m-hafnium(IV) oxide, niobium–vacancy complex (NbHf–VHf) by hybrid DFT (HSE06) (remark: the host may rearrange around Nb_Hf–v_Hf(0); Nb_Hf–v_Hf can rearrange into a lower defect; the host may rearrange around v_Hf(0)) → complex binding energy for neutral pair from neutral constituents (energy released on pairing) 2.23 eV
monoclinic zirconium(IV) oxide (space group P2₁/c), titanium–oxygen complex (Ti(Zr)–Oᵢ) by hybrid DFT (HSE06) (remark: the host may rearrange around Ti_Zr–O_i(-3)) → complex binding energy for Ti(Zr)′ + Oᵢ′′ → (Ti(Zr)–Oᵢ)′′′ (energy released on pairing) -0.01 eV
θ-Al2O3 (space group C2/m), Si on Al's site next to a vacancy of Al by PBE0 (remark: the host may rearrange around Si_Al–v_Al(+2); the host may rearrange around v_Al(+1)) → complex binding energy for Si(Al)• + V(Al)• → (Si(Al)–V(Al))•• (energy released on pairing) -0.93 eV
gallium mononitride, fluorine–iron complex (FN–FeGa) by hybrid DFT (HSE06) → complex binding energy for Fermi level at the valence band maximum (energy released on pairing) 0.05 eV, complex binding energy for Fermi level in the middle of the gap (energy released on pairing) 0.57 eV, complex binding energy for Fermi level at the conduction band minimum (energy released on pairing) 0.70 eV, complex binding energy for neutral pair from neutral constituents (energy released on pairing) 1.14 eV